According to DFT-r2SCAN, the strontium zinc tin germanide SrZn2SnGe (#107) has a ρ of 6.046 g/cm^3, an average distance from each atom to its closest neighbor of 2.793 angstrom, a unit-cell parameter a of 4.535 angstrom, a lattice parameter c of 10.94 angstrom and an average nearest-neighbor distance at the 5-coordinate Sn site of 2.709 angstrom.
At the DFT-r2SCAN level, the beryllium cadmium zinc telluride BeCd2ZnTe4 (#82) shows a ρ of 5.618 g/cm^3, an average distance from each atom to its closest neighbor of 2.583 angstrom, a unit-cell parameter a of 6.255 angstrom, a lattice parameter c of 12.23 angstrom and an average nearest-neighbor distance at the 4-coordinate Be site of 2.470 angstrom.
According to DFT-PBEsol, Cd4Mg2SeS3Te2 (#1) has a ρ of 4.661 g/cm^3, an average distance from each atom to its closest neighbor of 2.536 angstrom, a unit-cell parameter a of 7.395 angstrom, a unit-cell parameter b of 7.395 angstrom, a lattice parameter c of 7.398 angstrom and a S–neighbour distance averaged over the 4 closest atoms of 2.521 angstrom.
According to DFT-r2SCAN, intermetallic MoPt5 (#65) has a ρ of 19.43 g/cm^3, an average distance from each atom to its closest neighbor of 2.730 angstrom, a unit-cell parameter a of 3.905 angstrom, a unit-cell parameter b of 11.86 angstrom, a lattice parameter c of 3.954 angstrom and an average nearest-neighbor distance at the 12-coordinate Pt site of 2.791 angstrom.
At the r2SCAN+D3(BJ) level, carbon diselenide (#15) shows a ρ of 3.188 g/cm^3, an average distance from each atom to its closest neighbor of 1.692 angstrom, a unit-cell parameter a of 8.471 angstrom, a unit-cell parameter b of 8.274 angstrom, a lattice parameter c of 6.055 angstrom and a conventional unit cell angle β of 123.4 deg.
At the DFT-r2SCAN level, ordered YSi0.5Ge0.5 (#38) shows a ρ of 5.206 g/cm^3, an average distance from each atom to its closest neighbor of 2.776 angstrom, a Si–neighbour distance averaged over the 2 closest atoms of 2.588 angstrom and a Ge–neighbour distance averaged over the 2 closest atoms of 2.588 angstrom.
At the DFT-r2SCAN level, intermetallic HfWIn4 (#216) shows a ρ of 10.90 g/cm^3, an average distance from each atom to its closest neighbor of 2.968 angstrom, a unit-cell parameter a of 7.940 angstrom and an average nearest-neighbor distance at the 6-coordinate In site of 2.807 angstrom.
According to DFT-r2SCAN, the calcium manganese copper oxide Ca3MnCuO5 (#44) has a ρ of 4.318 g/cm^3, an average distance from each atom to its closest neighbor of 2.045 angstrom, a unit-cell parameter a of 3.228 angstrom, a unit-cell parameter b of 3.785 angstrom, a lattice parameter c of 20.06 angstrom and a Cu–neighbour distance averaged over the 4 closest atoms of 1.963 angstrom.
According to DFT-r2SCAN, ordered SnS0.5Se0.25Te0.25 (#99) has a ρ of 5.544 g/cm^3, an average distance from each atom to its closest neighbor of 2.774 angstrom, a unit-cell parameter a of 4.270 angstrom, a lattice parameter c of 12.24 angstrom and an average nearest-neighbor distance at the 6-coordinate Sn site of 3.045 angstrom.
At the DFT-r2SCAN level, intermetallic Fe2Pd3Zn (#123) shows a ρ of 9.953 g/cm^3, an average distance from each atom to its closest neighbor of 2.658 angstrom, a unit-cell parameter a of 2.760 angstrom, a lattice parameter c of 10.87 angstrom and an average nearest-neighbor distance at the 12-coordinate Zn site of 2.683 angstrom.
According to DFT-r2SCAN, the aluminum tin oxide AlSnO3 (#162) has a ρ of 4.659 g/cm^3, an average distance from each atom to its closest neighbor of 1.912 angstrom, a unit-cell parameter a of 4.969 angstrom, a lattice parameter c of 6.458 angstrom and an average nearest-neighbor distance at the 3-coordinate Sn site of 1.973 angstrom.
At the DFT-r2SCAN level, the barium nickel ruthenium germanide BaNiRuGe2 (#22) shows a ρ of 7.060 g/cm^3, an average distance from each atom to its closest neighbor of 2.598 angstrom and a Ba–neighbour distance averaged over the 16 closest atoms of 3.600 angstrom.